DFT results

LDA run on AlCdSbTe [R3m, no. 160] finished: average volume per atom = 30.8 Å³ per atom
HSE06 run on Hf2WN3 [I4/mmm] finished: average volume per atom = 11.1 Å³ per atom
MS0 run on Cu2CdTiS4 [I-42m] finished: computed lowest direct bandgap = 1.035 eV
mBEEF run on ordered K0.5Na0.5Mg0.75Zn0.25P [Fmm2, no. 42] finished: average electron effective mass = 0.25 m_e